The reaction HfCp(NMe2)3 → Hf(C5H5)(NMe2)2* + NMe2* (HfCp(NMe2)3 = (cyclopentadienyl)tris(dimethylamido)hafnium) at a full inhibitor layer of octylphosphonic acid (bound by OctPO3H2 → PC8H18O3* + ½ H2; 5.4 per nm²) on pristine W(110) (at a gas pressure of 10 Pa, in a 1.48 nm² simulation cell) was studied in transition-state theory on rev-vdW-DF2//r²SCAN+rVV10 (remark: not checked against measurements; a structure isn't fully relaxed; a surface atom is drawn up, over an unknown barrier; from a constrained structure, not a true saddle; its electronic state is in doubt; with estimated vibrations), where its log10 of the rate constant from the adsorbed state in s⁻¹ at 250 °C equals -127.1. The reaction O-H* + HfCl4 → O-HfCl3* + HCl at a full inhibitor layer of isopropanol (bound by iPrOH + OH* → C3H7O* + H2O; 5.0 per nm²) on amorphous HfO2 surface bearing 6.7 OH groups per nm² (at a gas pressure of 10 Pa, in a 1.19 nm² simulation cell) was studied in transition-state theory on ωB97M-V//r²SCAN+rVV10 (remark: not checked against measurements; from a constrained structure, not a true saddle; one patch of a glass that a learned potential made; with estimated vibrations), where its log10 of the rate constant from the adsorbed state in s⁻¹ at 250 °C equals -9.6. Within transition-state theory on ωB97M-V//r²SCAN+rVV10, the reaction O-H* + RuCpEt(CO)2 → O-Ru(C5H5)(CO)2* + C2H6 (RuCpEt(CO)2 = dicarbonyl(cyclopentadienyl)(ethyl)ruthenium) at a full inhibitor layer of acetic acid (bound by AcOH + OH* → C2H3O2* + H2O; 3.4 per nm²), less one molecule per cell, on amorphous SiO2 surface bearing 4.1 OH groups per nm² (at a gas pressure of 10 Pa, in a 1.45 nm² simulation cell) (remark: not checked against measurements; one patch of a glass that a learned potential made; the slab has a lower form; with estimated vibrations) is found to have a log10 of the rate constant from the adsorbed state in s⁻¹ at 250 °C of -2.1. Within transition-state theory on optB88-vdW//r²SCAN+rVV10, the reaction RuCpEt(CO)2 → Ru(C5H5)Et(CO)* + CO* (RuCpEt(CO)2 = dicarbonyl(cyclopentadienyl)(ethyl)ruthenium) at a full inhibitor layer of butanethiol (bound by BuSH → C4H9S* + ½ H2; 5.6 per nm²), less one molecule per cell, on clean (100)-oriented TiN surface (at a gas pressure of 10 Pa, in a 1.78 nm² simulation cell) (remark: not checked against measurements; a higher saddle may lie on the way; a spectator ligand has slipped on or left its metal; an unconfirmed saddle; its electronic state is in doubt; the inhibitors move aside, over an unknown barrier; the reference layer relaxed to a lower form; with estimated vibrations) is found to have a log10 of the rate constant from the adsorbed state in s⁻¹ at 250 °C of -15.6.